Calculated properties

[r²SCAN] CdHgS₂ (P4̄m2, tetragonal), pressurized to 2 GPa: theoretical minimum direct energy gap = 0.631 eV
[r²SCANh] Al₈P₄As₃Sb (P3m1, trigonal): theoretical minimum direct energy gap = 1.427 eV
[HSE06] CdS (P63mc): theoretical minimum direct energy gap = 2.158 eV; vs observed: CdS (sphalerite, F-43m): band gap = 2.4 eV
[HSE06+D3] VNO5 (P4/nmm): theoretical minimum direct energy gap = 3.182 eV
[LDA] CdZn₂S₂Se (I4̄m2, tetragonal), pressurized to 2 GPa: theoretical minimum direct energy gap = 1.191 eV
[HSE06+D3(BJ)] At2I (C2): theoretical minimum direct energy gap = 1.525 eV
[SCAN] rhombohedral barium titanium oxide, pressurized to 5 GPa: theoretical minimum direct energy gap = 2.689 eV; vs observed: BaTiO3 (tetragonal, P4mm) at ambient pressure: smallest direct gap = 3.05 eV (single crystal, 298 K, from k^2 extrapolation, optical absorption edge)
[HSE06] BaSrAl₄S₄Se₄ (C222, orthorhombic), pressurized to 4 GPa: theoretical minimum direct energy gap = 4.360 eV
[HSE06] PbSiO4 (P2/c): theoretical minimum direct energy gap = 2.384 eV
[GFN1-xTB (tight binding)] SiGe7 (P-4m2) (remark: doubtful: the gap is so narrow that the bands may be crossed or inverted): theoretical minimum direct energy gap = 0.063 eV
[HSE06] Ag3Cd2BiO6 (C2/m), -3% biaxial strain in the (010) plane, other dimensions held: theoretical minimum direct energy gap = 1.029 eV, strain energy = 26.86 meV/atom, direction-averaged in-plane stress σip (positive for tension) = -9.773 GPa
[PBEsol] K₂Na₂OSe (P4mm, tetragonal), +0.8% biaxial strain parallel to (100): theoretical minimum direct energy gap = 1.724 eV